First-principles data

formula	case	functional	remark	log10 of the bimolecular rate constant in cm³/(molecule·s) at 100 °C (high-pressure limit)	log10 of the bimolecular rate constant in cm³/(molecule·s) at 200 °C (high-pressure limit)	log10 of the bimolecular rate constant in cm³/(molecule·s) at 300 °C (high-pressure limit)	log10 of the bimolecular rate constant in cm³/(molecule·s) at 400 °C (high-pressure limit)
protolytic elimination of HCl from Zr(OH)3Cl + H2O to form Zr(OH)4 in the gas phase	-	transition-state theory with Eckart tunneling on PBE0-D3(BJ)//ωB97X-D3(BJ)	the same calculation in ωB97M-V missed its lab check on rates	-16.3	-15.6	-15.2	-14.8
protolytic elimination of CH4 from Si(CH3)4 + CH3OH to form Si(CH3)3(OCH3) in the gas phase	-	transition-state theory with Eckart tunneling on CCSD(T)//ωB97X-D3(BJ)	the same calculation in ωB97M-V missed its lab check on rates	-40.4	-34.8	-31.1	-28.5
the gas-phase protolysis Mo(CH2CHCH2)4 + CH3OH → Mo(CH2CHCH2)3(CH3O) + CH3CHCH2	-	transition-state theory with Eckart tunneling on ωB97M-V//ωB97X-D3(BJ)	this method missed its lab check on rates	-24.2	-22.1	-20.7	-19.7
bimolecular gas-phase exchange VCl4 + Al(C2H5)3 → V(C2H5)Cl3 + Al(C2H5)2Cl	-	transition-state theory with Eckart tunneling on PW6B95-D3(BJ)//ωB97X-D3(BJ)	not checked against measurements; part of the path wasn't followed, so the barrier may be higher; overstated, as the saddle lies below the reactants	-11.9	-12.6	-13.1	-13.3
the gas-phase ligand exchange WHBr4 + BH3 → WH2Br3 + BH2Br	-	transition-state theory with Eckart tunneling on PBE0-D3(BJ)//ωB97X-D3(BJ) (ωB97X-V for some structures)	not checked against measurements; a far lower saddle may exist; overstated, as the saddle lies below the reactants; another path may be far faster; strong spin-orbit coupling is left out	-9.2	-9.4	-9.9	-10.4
protolytic elimination of HCl from Mo(OH)2Cl2 + H2O to form Mo(OH)3Cl in the gas phase	-	transition-state theory with Eckart tunneling on PBE0-D3(BJ)//ωB97X-D3(BJ)	the same calculation in ωB97M-V missed its lab check on rates; overstated, as the saddle lies below the reactants	-14.6	-13.7	-13.4	-13.4
protolytic elimination of CH4 from SiF2(CH3)2 + HF to form SiF3CH3 in the gas phase	-	transition-state theory with Eckart tunneling on CCSD(T)//ωB97X-D3(BJ)	the same calculation in ωB97M-V missed its lab check on rates	-34.1	-29.7	-26.8	-24.8
protolytic elimination of HBr from BBr3 + H2O2 to form BBr2OOH in the gas phase	-	transition-state theory with Eckart tunneling on ωB97M-V//ωB97X-D3(BJ)	this method missed its lab check on rates	-19.2	-18.1	-17.4	-16.8
protolytic elimination of HCl from BCl3 + HBr to form BBrCl2 in the gas phase	-	transition-state theory with Eckart tunneling on PBE0-D3(BJ)//ωB97X-D3(BJ)	the same calculation in ωB97M-V missed its lab check on rates	-23.9	-21.5	-19.9	-18.8
protolytic elimination of CH3OH from TaH(CH3O)4 + H2 to form TaH2(CH3O)3 in the gas phase	-	transition-state theory with Eckart tunneling on r²SCAN-D4//ωB97X-D3(BJ)	the same calculation in ωB97M-V missed its lab check on rates	-28.7	-25.2	-22.9	-21.3
gas-phase silylation ScCp2Cl + Si2H6 → Sc(SiH3)Cp2 + SiH3Cl	-	transition-state theory with Eckart tunneling on PBE0-D3(BJ)//ωB97X-D3(BJ)	not checked against measurements	-29.4	-26.6	-24.8	-23.4
gas-phase ligand exchange Rh(hfac)(CO)2 + SiH2I2 → RhI(CO)2 + SiH2IOC(CF3)(CHC(CF3)(O))	hfac: hexafluoroacetylacetonate	transition-state theory with Eckart tunneling on r²SCAN-D4//ωB97X-D3(BJ)	not checked against measurements	-27.1	-24.8	-23.3	-22.2
NbF5 + GeH2 → Nb(GeH2F)F4 (insertion, gas phase)	-	transition-state theory with Eckart tunneling on CCSD(T)//ωB97X-D3(BJ)	the same calculation in ωB97M-V missed its lab check on rates; in ωB97M-V at 300 °C it's limited by collisions, so only an upper bound; overstated, as the saddle lies below the reactants; may be far slower at low pressure; its basis overbinds saddles with such heavy atoms, so the barrier is probably too low	-9.5	-9.5	-9.4	-9.5
protolytic elimination of HCl from WHCl5 + H2 to form WH2Cl4 in the gas phase	-	transition-state theory with Eckart tunneling on r²SCAN-D4//ωB97X-D3(BJ)	the same calculation in ωB97M-V missed its lab check on rates; a lower saddle may exist	-23.6	-21.2	-19.6	-18.4
gas-phase protolysis SiH(N(CH3)2)3 + CH3OH → Si(N(CH3)2)3(OCH3) + H2	-	transition-state theory with Eckart tunneling on PBE0-D3(BJ)//ωB97X-D3(BJ)	the same calculation in ωB97M-V missed its lab check on rates	-32.3	-28.7	-26.3	-24.6
bimolecular gas-phase exchange TiF4 + SiCl(CH3)3 → TiClF3 + SiF(CH3)3	-	transition-state theory with Eckart tunneling on r²SCAN-D4//ωB97X-D3(BJ)	not checked against measurements	-24.2	-22.3	-21.0	-20.0